Simulation summary

RPBE-D3//r²SCAN+rVV10 predicts that acetylacetone (enol) adsorbed on dried amorphous SiO2, with strained, exposed Si and 1.4 free OH per nm² (coverage 0.69 per nm², reacted: split into C5H7O2 (on Si) and H (on O), 1 O-H bond opened) (remark: the same calculation in r2SCAN+rVV10 missed its lab check; one small patch, and a learned potential made the glass; the surface is metastable, as it has a lower form; other products may be lower) has an energy of reactive adsorption from the gas phase, negative for exothermic adsorption of -2.15 eV. HISS predicts that a-HfO2/a-Al2O3 interface with a nearby oxygen vacancy (at a depth of 0.5 Å in amorphous HfO2 from interface 2, with 1 Al and 3 Hf nearest neighbors) (remark: one site in one model; a metastable level in HSE06; not converged with the cell's size; the same calculation in HSE06 missed its lab check) has a -1/-2 trap level above the valence band edge of amorphous HfO2 of 4.51 eV. rev-vdW-DF2 gives CH3C(CH)O adsorbed on N/Ti-terminated TiN(100) a q_ads (Bader) of -1.02 e, a work-function difference between the surface with and without the adsorbate, one adsorbate per 1.07 nm² of 0.46 eV and an ω_max of the adsorbate (harmonic) of 3037 cm⁻¹. rev-vdW-DF2 gives gaseous Mn2(CO)10 in the saturated vapor over solid Mn2(CO)10 (molecular crystal, space group C2/c, Z = 2 in the primitive cell) (remark: this method missed its lab check on differences between like compounds; melting and decomposition are ignored; this method overstates metal-organics' vapor pressures, on average over tenfold; this functional's sublimation energies depend on the pseudopotentials) an amount fraction at the temperature at which the equilibrium vapour pressure is 1 Torr of 1.